Calculated properties

compound	system	functional	remark	adsorption energy before reaction (negative if bound) [eV]	reaction energy (from the separated reactants to the product) [eV]
pristine GaP(110) surface	etch step CH3Cl(g) → CH3 (on 1 P) + Cl (on 1 Ga) (CH3Cl breaking its C-Cl bond), 1.25 nm² surface cell	RPBE//r2SCAN+rVV10	not checked against measurements	0.06	-1.03